Within PET-OMat-S (machine-learned potential), CuAgRbBr<sub>4</sub> in P4<sub>2</sub>/mmc (+2% biaxial strain in the (100) plane, other dimensions held) is found to have an energy relative to the unstrained cell of 3.163 meV/atom and a mean in-plane stress, positive in tension of 0.654 GPa. BaSb2O6 in P-31m (+2.4% biaxial strain in the (0001) plane) was studied in r2SCAN meta-GGA, where its energy relative to the unstrained cell equals 14.88 meV/atom and its mean in-plane stress, positive in tension equals 6.160 GPa. CaRbBr<sub>2</sub>I in Pmma (-1.2% uniaxial strain along [001]) was studied in PET-OMat-S+D3(BJ) (machine-learned potential), where its energy relative to the unstrained cell equals 0.409 meV/atom and its uniaxial stress, positive in tension equals -0.287 GPa. CuAu-ordered InGaP<sub>2</sub> in P-4m2 (+0.8% biaxial strain in the (001) plane) was studied in PET-OMat-S (machine-learned potential), where its energy relative to the unstrained cell equals 0.937 meV/atom and its mean in-plane stress, positive in tension equals 0.791 GPa. Within DFT (PBEsol), MoNb<sub>2</sub>ZrN<sub>4</sub> in P-3m1 (-1% biaxial strain in the (11-20) plane) is found to have an energy relative to the unstrained cell of 4.208 meV/atom and a mean in-plane stress, positive in tension of -6.080 GPa. GeO<sub>2</sub> (germania) in C2/c (-0.5% biaxial strain in the (001) plane) was studied in PET-OMAD-S (machine-learned potential), where its energy relative to the unstrained cell equals 0.161 meV/atom and its mean in-plane stress, positive in tension equals -0.322 GPa. VMnO<sub>4</sub> in Cmcm (-3% uniaxial strain along [100]) was studied in MACE-MPA-0 (machine-learned potential) (remark: doubtful: it relaxed to a cell whose proportions differ from the given one's by over 8%), where its energy relative to the unstrained cell equals 4.523 meV/atom and its uniaxial stress, positive in tension equals -3.645 GPa. Sn<sub>3</sub>HfO<sub>8</sub> in P2/m (+1.2% biaxial strain in the (001) plane) was studied in PET-MAD-S 1.6 (machine-learned potential), where its energy relative to the unstrained cell equals 3.312 meV/atom and its mean in-plane stress, positive in tension equals 3.521 GPa.